| compound | space group | case | theory | remark | result | experimental value |
|---|---|---|---|---|---|---|
| CaLaGeSn | C2 | - | r2SCAN | - | a 4.730 Å; unit-cell parameter b 11.40 Å; c-axis length 4.248 Å; crystallographic density Dx 5.367 g cm⁻³; mean nearest-neighbour distance 2.989 Å; average nearest-neighbor distance around Ca (CN = 7) 3.278 Å | - |
| orthorhombic Ba₂Cu₄GeSb₃ | C222 | As_Sb (4-fold site), site fraction 1/9 | r2SCAN | - | a 6.483 Å; unit-cell parameter b 6.484 Å; c-axis length 10.65 Å; average of the 4 shortest interatomic distances from the doping site 2.506 Å; per-atom volume change ΔV/V0 -1.319 % | - |
| monoclinic YSc₄N₅ | C2/m | - | r2SCAN | - | a 10.77 Å; unit-cell parameter b 3.247 Å; c-axis length 7.967 Å | - |
| monoclinic La₂ScPdO₆ | C2/m | - | r2SCAN | - | a 10.04 Å; unit-cell parameter b 5.572 Å; c-axis length 5.654 Å | - |
| La2BiO5 | C2 | - | HSE06 | - | a 5.667 Å; unit-cell parameter b 17.00 Å; c-axis length 5.590 Å | - |
| Cd2STe | P3m1 | - | r2SCAN | - | a 4.408 Å; c-axis length 21.53 Å | - |
| monoclinic WAlO₄ | C2/m | Co_Al, x_Co = 12.5% | r2SCAN | doubtful: the cells may differ in a second way, such as a distortion that only some of them made, so their differences needn't come from the stated change | a 9.149 Å; unit-cell parameter b 5.695 Å; c-axis length 4.575 Å; average of the 6 shortest interatomic distances from the doping site 1.883 Å; per-atom volume change ΔV/V0 0.262 % | - |
| gahnite (ZnAl₂O₄) | - | vanadium substituting for zinc, site fraction 1/8 | r2SCAN | - | a 8.098 Å; average of the 4 shortest interatomic distances from the doping site 1.997 Å; per-atom volume change ΔV/V0 0.723 % | - |
| cubic MnCo₂ | Fd3̄m | Cr_Mn, site fraction 1/8 | PBEsol | - | a 6.532 Å; average of the 16 shortest interatomic distances from the doping site 2.732 Å; per-atom volume change ΔV/V0 -0.038 % | - |
| SiGe | Cmc21 | - | r2SCAN | - | a 3.907 Å; unit-cell parameter b 10.94 Å; c-axis length 12.88 Å | - |
| hexagonal Sc₂InSe | P6₃/mmc | - | r2SCAN | - | a 3.689 Å; c-axis length 15.29 Å; crystallographic density Dx 5.229 g cm⁻³; mean nearest-neighbour distance 2.772 Å; separation of the closest pair of atoms 2.675 Å | - |
| cubic MnRh₂Ga | Fm3̄m | Ni_Mn, x_Ni = 25% | r2SCAN | - | a 6.000 Å; average of the 8 shortest interatomic distances from the doping site 2.566 Å; per-atom volume change ΔV/V0 -1.073 % | - |
| orthorhombic ordered TiSi₀.₅Ge₁.₅ | C222 | - | r2SCAN | - | a 4.970 Å; unit-cell parameter b 8.521 Å; c-axis length 8.699 Å | - |
| tetragonal Fe₃PtNi₃ | I4mm | Pd_Ni (next to 8 Fe and 4 Ni), site fraction 1/15 | PBEsol | - | a 2.567 Å; c-axis length 24.88 Å; average of the 12 shortest interatomic distances from the doping site 2.570 Å; per-atom volume change ΔV/V0 1.210 % | - |
| Au8In3 | C2/m | - | r2SCAN | - | a 9.605 Å; unit-cell parameter b 4.179 Å; c-axis length 10.44 Å | - |
| monoclinic Pb₆S₂Se₃Te | Pm | Ge_Pb (site 5 of 6), site fraction 1/12 | r2SCAN | - | a 7.611 Å; unit-cell parameter b 4.336 Å; c-axis length 10.64 Å; average of the 6 shortest interatomic distances from the doping site 2.982 Å; per-atom volume change ΔV/V0 -0.205 % | - |
| Sr2PdZn5 | P21/m | Ga substituting for Zn (3-fold site), 1 in 20 | PBEsol | - | a 4.457 Å; unit-cell parameter b 9.061 Å; c-axis length 8.430 Å; average of the 3 shortest interatomic distances from the doping site 2.577 Å; per-atom volume change ΔV/V0 0.025 % | - |
| monoclinic Ga₅Al₃P₅As₃ | Pm | - | r2SCAN | - | a 7.938 Å; unit-cell parameter b 3.913 Å; c-axis length 11.13 Å | - |
| purple plague (AuAl₂) | Fm3̄m | Na_Al, x_Na = 6.25% | r2SCAN | - | a 6.048 Å; average of the 4 shortest interatomic distances from the doping site 2.720 Å; per-atom volume change ΔV/V0 1.917 % | - |
| Cs3NaPb4 | P21/m | - | r2SCAN | - | a 7.447 Å; unit-cell parameter b 11.16 Å; c-axis length 9.505 Å | - |
| orthorhombic NbAu₂ | Cmcm | - | r2SCAN | - | a 8.587 Å; unit-cell parameter b 5.031 Å; c-axis length 4.820 Å | - |
| YNi5B2 | Immm | Hf substituting for Y, 1 in 4 | r2SCAN | - | a 3.430 Å; unit-cell parameter b 6.098 Å; c-axis length 8.286 Å; average of the 18 shortest interatomic distances from the doping site 2.872 Å; per-atom volume change ΔV/V0 -1.687 % | - |
| tetragonal spinel GeCu₂O₄ | - | Ga_Ge, site fraction 1/4 | r2SCAN | - | a 5.550 Å; average of the 4 shortest interatomic distances from the doping site 1.861 Å; per-atom volume change ΔV/V0 -0.170 % | - |
| monoclinic Mg₃PdZn | C2/m | - | r2SCAN | - | a 13.48 Å; unit-cell parameter b 4.591 Å; c-axis length 5.701 Å; crystallographic density Dx 4.650 g cm⁻³; mean nearest-neighbour distance 2.679 Å; lattice angle β of the conventional cell 97.73 ° | - |
| wurtz-stannite MgCu₂SiS₄ | - | Ga_Mg, site fraction 1/4 | r2SCAN | - | a 7.629 Å; unit-cell parameter b 6.369 Å; c-axis length 6.154 Å; average of the 4 shortest interatomic distances from the doping site 2.501 Å; per-atom volume change ΔV/V0 0.283 % | - |
| orthorhombic Cd₄S₂SeTe | Amm2 | - | r2SCAN | - | a 4.332 Å; unit-cell parameter b 8.660 Å; c-axis length 12.19 Å | - |
| AgBO2 | C2/c | - | HSE06+D3 | - | a 6.190 Å; unit-cell parameter b 8.387 Å; c-axis length 4.028 Å; crystallographic density Dx 5.095 g cm⁻³; mean nearest-neighbour distance 1.646 Å; lattice angle β of the conventional cell 110.0 ° | - |
| rhombohedral Hf₂MnCo₃ | R3̄m | Ru_Co, site fraction 1/12 | r2SCAN | - | a 4.971 Å; c-axis length 11.95 Å; average of the 6 shortest interatomic distances from the doping site 2.534 Å; per-atom volume change ΔV/V0 1.411 % | - |
| tetragonal HfTiCu₃ | P4/nmm | - | r2SCAN | - | a 3.194 Å; c-axis length 14.27 Å | - |
| orthorhombic Ni₂B | Pnma | - | r2SCAN | - | a 5.204 Å; unit-cell parameter b 3.202 Å; c-axis length 6.239 Å; crystallographic density Dx 8.191 g cm⁻³; mean nearest-neighbour distance 2.072 Å; separation of the closest pair of atoms 2.023 Å | Ni2B (CuAl2 type, I4/mcm): density = 7.9 g/cm³ |
| orthorhombic ordered In₀.₆₂₅Al₀.₃₇₅Sb | Amm2 | - | r2SCAN | - | a 4.533 Å; unit-cell parameter b 9.068 Å; c-axis length 25.62 Å | - |
| tetragonal MnCoNi₂ | P4/mmm | - | PBEsol | - | a 3.451 Å; c-axis length 3.551 Å | - |